First-principles data

a free-standing (001) film of 2 cation layers cut from polar orthorhombic (Pca21) HfO2, polar axis c, with 2 H2O taken up on each face and 1 × (H⁺ taken off on the positive face and H⁺ added on the negative face) per 26 Å² cell by HSE06 on r2SCAN+rVV10 geometries (remark: this method missed its lab check; sensitive to the arrangement of H; the k-mesh can miss a band edge) => ionisation energy from the bulk band edge (polarisation's positive face) 6.77 eV, bulk-referenced IP on the negative side of the polarization 6.89 eV
slab model of the antipolar orthorhombic Pbca ZrO2 (100) surface (free-standing, 6 cation layers), Miller indices refer to a 10.1 × 5.3 × 5.1 Å cell, 2×1 supercell, clean surfaces by HSE06 on r2SCAN+rVV10 geometries (remark: this method missed its lab check; the k-mesh can miss a band edge) => ionization energy from the bulk VBM averaged over both surfaces 8.99 eV
a free-standing (001) film of 4 cation layers cut from tetragonal (P42/nmc) Hf0.5Zr0.5O2, indexed on a 3.6 × 3.6 × 5.2 Å cell, Hf and Zr in alternate planes, with 2 H2O taken up on each face per 26 Å² cell by HSE06 on r2SCAN+rVV10 geometries (remark: this method missed its lab check; it may have no barrier to the lower form; sensitive to the arrangement of H; only metastable; the k-mesh can miss a band edge) => IE from the bulk valence band edge (higher-E_vac face) 6.72 eV, IP (bulk VBM, lower-vacuum-level side) 6.13 eV